Calculated properties

Calculations on HfZrTiGeO8 in I-4 (+3% biaxial strain in the (001) plane) with DFT (PBE) yield an elastic strain energy of 24.84 meV atom⁻¹ and an avg. in-plane stress (+ = tension) of 12.02 GPa.
Calculations on rhombohedral CrAgS2 in No. 160 (+2% axial strain along [0001] at fixed cross-section) with PET-OMat-S (machine-learned potential) yield an elastic strain energy of 3.255 meV atom⁻¹ and a uniaxial stress σ (positive in tension) of 2.779 GPa.
Calculations on tetragonal Ge5SiN8 in No. 82 (ε_biax = -1.5% in the (001) plane) with MACE-MPA-0+D3(BJ) (machine-learned potential) yield an elastic strain energy of 3.907 meV atom⁻¹ and an avg. in-plane stress (+ = tension) of -3.646 GPa.
Calculations on trigonal GaInSeTe in No. 164 (ε_biax = +1% in the (0001) plane) with PBE+D3(BJ) yield an elastic strain energy of 1.253 meV atom⁻¹ and an avg. in-plane stress (+ = tension) of 0.719 GPa.
With PBE+D4, we obtain for trigonal Te in P3121 (-2.4% biaxial strain in the (0001) plane) an elastic strain energy of 5.451 meV atom⁻¹ and an avg. in-plane stress (+ = tension) of -1.182 GPa.
With CHGNet 0.3.0 (machine-learned potential), we obtain for tetragonal Mn2Ca2N in No. 123 (ε_biax = -1% in the (001) plane) an elastic strain energy of 1.457 meV atom⁻¹ and an avg. in-plane stress (+ = tension) of -1.338 GPa.
Calculations on monoclinic GeSiN2O in No. 8 (+1.5% strain applied along the [100] axis) with PET-MAD-S 1.6 (machine-learned potential) yield an elastic strain energy of 1.590 meV atom⁻¹ and a uniaxial stress σ (positive in tension) of 2.692 GPa.
Calculations on Ge5Si9 in C2 (-0.8% biaxial strain in the (001) plane) with Tersoff (force field) yield an elastic strain energy of 1.486 meV atom⁻¹ and an avg. in-plane stress (+ = tension) of -1.431 GPa.
With EAM (force field), we obtain for cubic Co4MoTi in No. 216 (+0.5% strain applied along the [111] axis) an elastic strain energy of 0.212 meV atom⁻¹ and a uniaxial stress σ (positive in tension) of 1.043 GPa.
Calculations on Au4Zn in R-3m (+2.4% biaxial strain in the (0001) plane, other dimensions held) with MACE-MPA-0 (machine-learned potential) yield an elastic strain energy of 13.72 meV atom⁻¹ and an avg. in-plane stress (+ = tension) of 4.843 GPa.
Calculations on Sn5Ge3 in P-43m (-2.4% biaxial strain in the (001) plane) with GFN1-xTB (tight binding) yield an elastic strain energy of 7.415 meV atom⁻¹ and an avg. in-plane stress (+ = tension) of -1.672 GPa.
With PET-OMat-S (machine-learned potential), we obtain for CaC2-type BaO2 (+1% strain applied along the [100] axis) an elastic strain energy of 0.483 meV atom⁻¹ and a uniaxial stress σ (positive in tension) of 0.897 GPa.
With PET-OMAD-S (machine-learned potential), we obtain for hexagonal AlCdTi4C2 in No. 187 (ε_biax = -1.6% in the (10-10) plane) an elastic strain energy of 6.012 meV atom⁻¹ and an avg. in-plane stress (+ = tension) of -4.316 GPa.
With DFT (PBEsol), we obtain for trigonal ZnSiN2 in No. 156 ((0001) biaxial strain, ε∥ = +1.5%, ε⊥ = 0) an elastic strain energy of 6.125 meV atom⁻¹ and an avg. in-plane stress (+ = tension) of 6.267 GPa.
Calculations on InAs ([001], [110] shear strain component = +6.75%) with r2SCAN meta-GGA yield an elastic strain energy of 15.45 meV atom⁻¹ and a shear stress of 2.590 GPa.
Calculations on tetragonal ZrHfBa2O6 in No. 123 (+4.5% strain applied along the [100] axis) with PET-OMat-S (machine-learned potential) yield an elastic strain energy of 20.89 meV atom⁻¹ and a uniaxial stress σ (positive in tension) of 9.819 GPa.